Simulation summary

Q: What does SevenNet-0 (machine-learned potential) give for MgZn₂Cd₃O₆ in Cm?
A: The bulk modulus is 108 GPa.

Task: estimate the GGA-PBE result for the (110) surface of HfZrC2 in P4/mmm (11.6 Å film).
Answer: electronic density of states near the Fermi level (within about 0.2 eV) 0.159 states/eV per atom

Q: What does GGA-PBEsol give for substitutional Mg on the Hg site (site 2 of 2) in ordered Cd₀.₂₅Hg₀.₇₅Se in P-42m (-0.5% (001) epitaxial strain, dopant fraction 1/12)?
A: The unit cell dimension a is 6.102 Å, the c is 6.143 Å, the mean dopant-site bond length (CN = 4) is 2.583 Å and the ΔV/V (per-atom volumes) is -0.571 %.

Q: What does MACE-MPA-0 (machine-learned potential) give for Ge₃SnSi₂N₈ in Pm?
A: The heat of formation is -0.37 eV per atom.

Q: What does DFT-LDA give for Mg₂CdPbF₈ in I4/mmm?
A: The heat of formation is -3.11 eV per atom.

Task: estimate the r²SCAN result for Pb₄SnS₂Te₃ in R-3m.
Answer: CBM effective mass 0.21 m₀

Task: estimate the MACE-MPA-0 (machine-learned potential) result for ScMnAu₄ in C2/m.
Answer: heat of formation -0.45 eV per atom

When SiO2 (amorphous) is measured, the electron affinity is 0.9 eV (298 K).
Task: estimate the GGA-PBE result for a (110)-oriented surface of orthorhombic tridymite (silica) in C222₁ (d_slab = 4.4 Å).
Answer: E_vac − E_CBM 2.20 eV

Q: What does GGA-PBE give for the ordered TaAs₀.₅P₀.₅(010) surface in Imm2 (d_slab = 5.1 Å)?
A: The E_surf is 2.57 J/m2.

Task: estimate the GGA-PBE result for a neutral missing Pb atom (site 2 of 3) in ordered PbS₀.₈Te₀.₂ in C2/m (30-atom host supercell).
Answer: mean outward displacement of first-shell atoms from the defect site 0.160 Å and maximum atomic displacement in the host lattice 0.188 Å

Task: estimate the HSE result for zircon-type lanthanum vanadate.
Answer: theoretical Eg^dir 4.521 eV

Task: estimate the SevenNet-l3i5 (machine-learned potential) result for a neutral missing Ti atom in TiTaSi₄ in F222 (36-atom simulation cell, with respect to the elemental phases).
Answer: formation enthalpy 3.32 eV